First-principles data

With PBEsol, we obtain for Sn substituting for Fe in FeAsO4 [Pmn21] (1 in 4) (remark: not the ground state) a total magnetic moment per cell of 14 Bohr magnetons and a maximum local spin moment of 3.889 Bohr magnetons. Calculations on a P$_{Te}$ center in ordered Mg$_{0.5}$Cd$_{0.5}$S$_{0.75}$Te$_{0.25}$ [P3m1] (1 in 4) with r2SCAN+rVV10 (remark: doubtful: the moment doesn't fit the electron count, so bands are partly filled on this k-mesh) yield a total magnetic moment per cell of 0.556 Bohr magnetons and a maximum local spin moment of 0.151 Bohr magnetons. Calculations on a Vac$_{Au}^{×}$ center in ZrCo$_{4}$Au [F-43m] (24-atom cell) with HSE12 (remark: doubtful) yield a total magnetic moment per cell of 26.91 Bohr magnetons. With r²SCAN, we obtain for a Hg$_{Al}$ center in CaAlTaO$_{5}$ [C2/c] (1 in 4) a total magnetic moment per cell of 1 Bohr magnetons and a maximum local spin moment of 0.264 Bohr magnetons.